DFT results

Calculations on Ba1 O4 Ru1 Sr1 (I4mm) ((001) plane strained biaxially by -3%) with PBEsol yield a lattice strain perpendicular to the (001) planes of 2.021 %.